Computed values

[HSE06] β-Si3N4 (P63/m, #176), O interstitial defect complexed with N-site O, minimum-energy configuration at every charge state (remark: a charge isn't stable at this strain; not checked against measurements): strain-induced shift in formation energy under -2% in-plane biaxial strain on (001), q = -3, EF = E_VBM = 272 meV
[r2SCAN] TaAl3 (I4/mmm, #139), D022 structure, in tension along [001], other stresses relaxed: lateral strain normal to both the tensile axis and [100] at 15% elongation = -1.3 %
[B2GP-PLYP-D3(BJ)//ωB97X-D3(BJ)] gas-phase ion-pair formation e⁻ + NMe → N⁺ + CH3⁻ + e⁻ (remark: not checked against measurements): thermochemical threshold at 0 K = 17.62 eV
[CCSD(T)//ωB97X-D3(BJ)] EI fragmentation RuF + e⁻ → F⁺ + Ru + 2e⁻ in the gas phase (remark: not checked against measurements; includes a large, rough spin-orbit shift; an atom's spin-orbit lowering may be too small): thermochemical threshold at 0 K = 21.59 eV
[ωB97M-V//ωB97X-D3(BJ)] gaseous TiClBr3, name: tribromochlorotitanium: IP_vert = 10.73 eV
[r²SCAN molecular dynamics] bare Si(100)-p(2×2) surface with asymmetric dimers, one impact of a neutral 50 eV Ar atom, incident at 30° from the normal, on a line that passes 0.40 Å from Si 0.7 Å below the top and 1.33 Å from Si 1.4 Å below the top, slab at 0 K, depths below the host's highest atom, negative above it (remark: the slab is thin for this impact; one trajectory, not a mean): depth of the incident particle at 23.2 fs = -0.40 Å, depth of the incident particle at 30 fs = -0.15 Å, depth of the incident particle at 73.4 fs = -0.25 Å, depth of the incident particle at 121.5 fs = -1.27 Å, depth of the incident particle at 156 fs = -2.30 Å, depth of the incident particle at 201.6 fs = -3.85 Å
[transition-state theory on optB88-vdW//r²SCAN+rVV10] clean (110) surface of molybdenum, MoCl5 adsorbed on a full inhibitor layer of acetone (bound by acetone → C3H5O* + ½ H2; 4.6 per nm²), 1.54 nm² of surface per supercell (remark: not checked against measurements; each molecule is taken to wait as the bound ion; the adsorbed precursor is ionized, so this holds only at about one per cell; with estimated vibrations): Arrhenius activation energy of molecular desorption at 400 °C = 1.53 eV, log10(k_des/s⁻¹) for molecular desorption at 250 °C = 2.1, log10(k_des/s⁻¹) for molecular desorption at 400 °C = 5.4, log10(k_des/s⁻¹) for molecular desorption at 550 °C = 7.5
[B2GP-PLYP-D3(BJ)//ωB97X-D3(BJ)] gas-phase ion-pair formation e⁻ + GeMe3(dmae) → GeMe2(dmae)⁺ + CH3⁻ + e⁻, dmae: 2-dimethylaminoethoxo (remark: not checked against measurements): thermochemical threshold at 0 K = 7.69 eV